First-principles data

TiSn3S2Se6, sheet / HLE17 / electron affinity (EA): 7.10 eV
Mo4S5Se2Te (space group Pm, no. 6), sheet, layer number N = 1 / DFT (LDA) (remark: doubtful) / electron affinity (EA): 3.76 eV
CuTa2O6 (space group P-1, no. 2), (100) surface plane, 14.6-Å-thick slab / HSEsol (remark: not the ground state) / electron affinity (EA): 4.13 eV
NaAgC2 (space group P4/mmm, no. 123), (110) surface plane, 7.9-Å-thick slab / DFT-PBEsol / electron affinity (EA): 3.77 eV
MgO (space group P63mc, no. 186), (10-10) surface plane, 11.3-Å-thick slab / BLYP / electron affinity (EA): 2.84 eV; vs measured: MgO (Fm-3m): electron affinity 0.85 eV
ScAuSnS2Se (space group Cmcm), (010) surface, 21.0 Å film / vdW-DF2 / electron affinity (EA): 4.26 eV
ordered Ga0.4Al0.6P (space group C2, no. 5), (100) surface plane, 12.9-Å-thick slab / DFT-PBEsol / electron affinity (EA): 4.66 eV
RbCaCl3 (space group I4/mcm, no. 140), (100) surface plane, 7.4-Å-thick slab / DFT (r2SCAN) / electron affinity (EA): 1.65 eV
ordered Mg0.4Cd0.6Te (space group Imm2, no. 44), (100) surface plane, 9.2-Å-thick slab / hybrid DFT (HSE06) / electron affinity (EA): 3.39 eV
KCoCl3, (10-10) film, around 12 Å in thickness, indices relative to the ordered structure's axes, outermost K exchanged for Cs / DFT (r2SCAN) / electron affinity (EA): 3.40 eV
Sn3TeSe8 (space group R-3m, no. 166), sheet, 2L / DFT (r2SCAN) / electron affinity (EA): 5.41 eV
ZnMoO4, sheet / hybrid DFT (HSE06) / electron affinity (EA): 4.27 eV
NbGaF6, (001) film, around 13 Å in thickness, indices relative to the ordered structure's axes, outermost F exchanged for Br / MS1 / electron affinity (EA): 4.33 eV
SiAs, sheet / WC / electron affinity (EA): 3.79 eV
Ga3Al2P4Sb (space group Imm2), (100) surface, 7.9 Å film / DFT-PBEsol / electron affinity (EA): 4.27 eV
MgAuP (space group P3m1, no. 156), (11-20) surface plane, 4.1-Å-thick slab / hybrid DFT (HSE06) (remark: doubtful: this k-mesh is coarse for a metal) / electron affinity (EA): 3.92 eV
ordered Si0.5Sn0.5 (space group P-3m1, no. 164), (10-10) surface plane, slab thickness 7.3 Å, H-passivated / hybrid DFT (HSE06) / electron affinity (EA): 3.36 eV
Ca5As4P4 (space group C2/m, no. 12), (010) surface plane, 18.1-Å-thick slab / DFT (LDA) / electron affinity (EA): 2.81 eV
ordered CdS0.75Te0.25 (space group R3m, no. 160), (11-20) surface plane, 4.2-Å-thick slab / SG4 / electron affinity (EA): 3.52 eV
Pt2SSe2Te (space group P21), sheet, 4 layers / DFT (r2SCAN) (remark: doubtful) / electron affinity (EA): 5.37 eV
ScBiO3 (space group P21/c, no. 14), (001) surface plane, 11.3-Å-thick slab / DFT-PBEsol / electron affinity (EA): 2.64 eV
ordered HfS1.5Se0.5, sheet / MS0 / electron affinity (EA): 5.14 eV
AgTeI (space group C2/m, no. 12), (100) surface plane, 10.9-Å-thick slab / DFT (LDA) / electron affinity (EA): 5.22 eV
SnGeSTe (space group Pm, no. 6), sheet, layer number N = 1 / DFT (r2SCAN) (remark: doubtful) / electron affinity (EA): 4.24 eV
Ge3SeTe2 (space group P3m1, no. 156), (11-20) surface plane, 10.2-Å-thick slab / BEEF-vdW / electron affinity (EA): 4.31 eV
InTaOBr4 (space group C2, no. 5), sheet, layer number N = 1 / r2SCAN+rVV10 / electron affinity (EA): 5.15 eV
CuSnBiTe3 (space group P21/m), (010) surface, 8.5 Å film / DFT (LDA) / electron affinity (EA): 4.12 eV
Mg2C3 (space group Pnnm, no. 58), (100) surface plane, 13.2-Å-thick slab / DFT-PBEsol / electron affinity (EA): 3.63 eV
Hf3Ti2S10 (space group C2/m), sheet, 2 layers / HISS / electron affinity (EA): 5.41 eV
LiBaGaP2 (space group C2/m, no. 12), (100) surface plane, 10.8-Å-thick slab / DFT (LDA) / electron affinity (EA): 3.09 eV
LaSbO4 (space group C2/c, no. 15), (001) surface plane, 4.1-Å-thick slab / hybrid DFT (HSE06) / electron affinity (EA): 2.63 eV
Rb2PoBr6 (space group Fm-3m, no. 225), (111) surface plane, 18.7-Å-thick slab / hybrid DFT (HSE06) / electron affinity (EA): 3.56 eV